DFT results

In2Al3As4Bi [I-4m2] was studied in hybrid DFT (HSE06), where its density equals 5.104 g/cm³, its mean distance to the nearest neighbour equals 2.542 Å, its lattice constant a equals 4.219 Å, its lattice constant c equals 29.94 Å and its mean distance from the Bi site to its 4 nearest neighbours equals 2.687 Å. Within DFT (r2SCAN), HgIn4Sb4Te [R3m] is found to have a density of 5.985 g/cm³, a mean distance to the nearest neighbour of 2.817 Å, a lattice constant a of 4.642 Å, a lattice constant c of 56.86 Å and a mean distance from the Te site to its 4 nearest neighbours of 2.883 Å. HfZrVTe6 [Cm] (spins alternating (110) planes) was studied in r²SCAN+D3(BJ), where its density equals 6.872 g/cm³ and its mean distance to the nearest neighbour equals 2.816 Å. Within r²SCAN+rVV10, PbSiO3 [Pmmn] is found to have a density of 6.822 g/cm³, a mean distance to the nearest neighbour of 1.723 Å, a lattice constant a of 4.863 Å, a lattice constant b of 5.540 Å, a lattice constant c of 5.119 Å and a mean distance from the Si site to its 3 nearest neighbours of 1.580 Å. When PbSiO3 (P2/c) is measured, the density is 6.49 g/cm³ (crystalline). MnCo3Ni2 [Amm2] was studied in DFT (PBEsol), where its density equals 9.435 g/cm³, its mean distance to the nearest neighbour equals 2.414 Å, its lattice constant a equals 3.930 Å, its lattice constant b equals 2.446 Å, its lattice constant c equals 12.79 Å and its mean distance from the Mn site to its 12 nearest neighbours equals 2.430 Å. Ni3HgAl2 [P4/mmm] was studied in DFT (r2SCAN), where its density equals 9.232 g/cm³, its mean distance to the nearest neighbour equals 2.502 Å, its lattice constant a equals 2.898 Å, its lattice constant c equals 9.222 Å and its mean distance from the Hg site to its 8 nearest neighbours equals 2.780 Å. Within DFT (r2SCAN), Ga3Sb4BN8 [P3m1] is found to have a density of 5.696 g/cm³, a mean distance to the nearest neighbour of 1.955 Å, a lattice constant a of 3.169 Å, a lattice constant c of 27.46 Å and a mean distance from the Sb site to its 4 nearest neighbours of 2.366 Å. Within DFT (r2SCAN), Ca3ZrTiRuO9 [Amm2] is found to have a density of 4.527 g/cm³, a mean distance to the nearest neighbour of 2.054 Å, a lattice constant a of 3.932 Å, a lattice constant b of 5.583 Å, a lattice constant c of 16.86 Å and a mean distance from the Ca site to its first shell of neighbours of 2.775 Å. ordered Ta0.5Nb1.5AsBi [Cm] was studied in DFT (r2SCAN), where its density equals 10.58 g/cm³, its mean distance to the nearest neighbour equals 2.677 Å, its lattice constant a equals 12.59 Å, its lattice constant b equals 3.616 Å, its lattice constant c equals 7.373 Å and its β of the conventional cell equals 106.1 °. MnZnS2 [P3m1] (spins alternating (10-10) planes) was studied in DFT (r2SCAN), where its density equals 3.729 g/cm³ and its mean distance to the nearest neighbour equals 2.349 Å. RuGeO4 [Cmmm] was studied in DFT (r2SCAN), where its density equals 6.560 g/cm³, its mean distance to the nearest neighbour equals 1.912 Å, its lattice constant a equals 6.291 Å, its lattice constant b equals 6.363 Å, its lattice constant c equals 3.006 Å and its mean distance from the Ge site to its 6 nearest neighbours equals 1.911 Å. Within r²SCAN+D3(BJ), ordered PtS1.5Te0.5 [C2/m] is found to have a density of 8.004 g/cm³, a mean distance to the nearest neighbour of 2.432 Å, a lattice constant a of 11.16 Å, a lattice constant b of 7.261 Å, a lattice constant c of 8.170 Å and a β of the conventional cell of 129.7 °. Within DFT (PBEsol), UPO [P4/nmm] is found to have a density of 11.14 g/cm³, a mean distance to the nearest neighbour of 2.334 Å, a lattice constant a of 3.391 Å, a lattice constant c of 7.386 Å and a mean distance from the O site to its 5 nearest neighbours of 2.423 Å. Within DFT (PBEsol), GdAu6Si2 [P4/mmm] is found to have a density of 14.59 g/cm³, a mean distance to the nearest neighbour of 2.613 Å, a lattice constant a of 4.238 Å, a lattice constant c of 8.842 Å and a mean distance from the Gd site to its 16 nearest neighbours of 3.213 Å. Within DFT (PBEsol), LiMg2La [Fm-3m] is found to have a density of 3.150 g/cm³, a mean distance to the nearest neighbour of 3.217 Å, a lattice constant a of 7.429 Å and a mean distance from the Li site to its 8 nearest neighbours of 3.217 Å. Within DFT (r2SCAN), MgPd2Si2 [Cmcm] is found to have a density of 5.970 g/cm³, a mean distance to the nearest neighbour of 2.502 Å, a lattice constant a of 6.923 Å, a lattice constant b of 5.504 Å, a lattice constant c of 8.563 Å and a mean distance from the Pd site to its 4 nearest neighbours of 2.446 Å.